Computed values

* polar orthorhombic (Pca21) ZrO2 with Ba on 6.25% of the cation sites and Ta on 12.5% of the cation sites, stress-free, one quasi-random Zr26Ta4Ba2O64 cell: LDA εr^S (static, mean) 26.4, static relative permittivity εr along the long axis a at constant strain 23.5, static dielectric constant along b at fixed strain 29.0, κ along the polar axis c (static, fixed strain) 26.5
* N atom adsorbed on the surface of a freestanding 1T-ZrSe2 monolayer: r2SCAN+rVV10 (remark: the same atoms are lower as another defect; such values missed their lab check) (+1/0) level relative to the valence band maximum 0.22 eV, (+1/0) level's depth below the conduction band minimum 0.62 eV, (+1/0) charge transition level relative to the vacuum level -5.77 eV
* hydroxyl-terminated β-Ga2O3(010), 5.8 terminal OH and 5.8 bridging OH per nm², reaction OH* + HCOOH → O2CH* + H2O (surface group's replacement), 1.37 nm² surface cell: rev-vdW-DF2//r2SCAN+rVV10 (remark: not checked against measurements) adsorption energy of the reactant before it reacts (negative values mean binding) -0.96 eV, energy change on going from the separated reactants to the separated products -0.34 eV, reaction energy for the lowest-energy site found, between separated reactants and separated products -0.46 eV, E_rxn with the gaseous product still adsorbed, relative to the separated reactants -1.03 eV, ΔE_des of the gaseous product 0.69 eV
* α-Al2O3, (Mg_Al + C_Al) complex, charge +3, spin 3/2, about C1 symmetry, nucleus: O with 3 Al at 1.88 to 2.02 Å, with the most spin: DD-PBE0 on HSE06 geometries (remark: the ground state is unsure) a_iso(¹⁷O) -21.0 MHz, electron–nuclear dipolar coupling constant T for ¹⁷O (A∥ = A_iso + 2T) -41.5 MHz, ¹⁷O nuclear quadrupole coupling e²Qq/h -12.9 MHz, Voronoi spin population of the atom 0.815 electrons
* C-type Y2O3, (Si_Y + Ca_Y) complex, ground-state structure at each charge state q: r²SCAN (remark: not checked against measurements) Ω_rel for q = +1 with EF at the valence-band maximum -8.9 Å³, V_rel (q = +1, EF = CBM) -4.6 Å³
* interstitial H in a non-crystalline In-Ga-Zn mixed oxide (In:Ga:Zn = 1:3:6 by moles of metal), 154-atom cell, configuration 7: r2SCAN + transition-state theory (remark: a learned potential made the glass; the activation energy is too high, to judge by measurements) log10 D (cm²/s) at 100 °C, EF at the CBM, with trapping in charge state -1 -15.5, log10 D (cm²/s) at 200 °C, EF at the CBM, with trapping in charge state -1 -12.5, log10 D (cm²/s) at 300 °C, EF at the CBM, with trapping in charge state -1 -10.5, log10 D (cm²/s) at 400 °C, EF at the CBM, with trapping in charge state -1 -9.2
* silicon solute at the Σ11[1-10](332) symmetrical tilt grain boundary in face-centered cubic copper, Cu substitutional site, 0.6 Å off the boundary plane, 1 solute/1.20 nm²: r²SCAN (remark: this method missed its lab check) E_seg relative to a substitutional site in bulk Cu (negative if bound) -0.21 eV
* CH3 adsorption on CoSi(100) terminated by both Co and Si, bearing 1.9 preadsorbed ethylcyclopentadienyl ligands per nm², surface cell area 1.56 nm²: r2SCAN+rVV10//rev-vdW-DF2 (remark: the same calculation in rev-vdW-DF2 missed its lab check on clean surfaces; the slab's lower magnetic state isn't used) chemisorption or physisorption energy (negative if bound) -2.17 eV
* thermal atomic layer deposition of molybdenum on the Mo(111) surface using CpMo(CO)2NO followed by O3 and then H2, doses: 10 Pa for 2 s then 100 Pa for 10 s then 100 Pa for 10 s, with 5 s purges: a mean-field microkinetic model on optB88-vdW//rev-vdW-DF2 (worse than guessing on published processes) (remark: this model missed its lab check; the precursor already loosens a ligand as it lands; the model has no sink for the precursor's carbon, so any that stays limits growth; no sign that the precursor is stable; saturation is unsure, as dense layers rebuild the surface) T_max of the ALD window (temperature scan from 50 to 400 °C) 400 °C
* AlN(10-10) surface with every topmost Al capped by one NH2 and every topmost N by one H, C atom (in C2H3O2, which has no bond to the surface; bonded to 3 H and C) of reacted acetic acid (split into C2H3O2 (with no bond to the surface) and H (on N)), surface coverage 1.08 nm⁻²: PBEsol ΔSCF on r2SCAN+rVV10 geometries (remark: not checked against measurements; other products may be lower) ΔEB(C 1s) relative to C coordinated by 3 H and one C in AcOH gas -2.46 eV
* wurtzite Al0.67Sc0.33N(0001) film sandwiched between two Mo(110) electrodes under short-circuit boundary conditions, 8 cation planes thick, ordered alloy with zigzag chains of the rarer cation, bcc Mo strained to fit the film, abrupt single-domain model, with 1/3 N removed for each outermost cation at its top interface, polarized toward the top interface: TASK on r2SCAN+rVV10 geometries (remark: not checked against measurements) Φn(top interface) − Φn(stoichiometric top interface) -0.45 eV
* (0001)-oriented β-Si3N4 capped with Cl and NH at respective areal densities of 6.0 and 6.0 per nm², etch step (*N)SiCl3 + HF(g) → *NH + SiCl3F(g) (HF breaking the last Si-N back bond; once the site has reacted with 2 HCl), 1.50 nm² surface cell: transition-state theory on HSE06-D3(BJ)//r2SCAN+rVV10 (remark: r2SCAN+rVV10 missed its lab check on barriers; a higher saddle may lie on the way; includes the strain of a crowded layer) decadic logarithm of the barrier-crossing frequency per vacant site in s⁻¹ from the gas at 1 Torr and 25 °C -9.1, decadic logarithm of the barrier-crossing frequency per vacant site in s⁻¹ from the gas at 1 Torr and 250 °C -4.2, decadic logarithm of the barrier-crossing frequency per vacant site in s⁻¹ from the gas at 1 Torr and 600 °C -1.6, log10(k/s⁻¹) for barrier crossing from the adsorbed state at 25 °C -2.1, log10(k/s⁻¹) for barrier crossing from the adsorbed state at 250 °C 3.9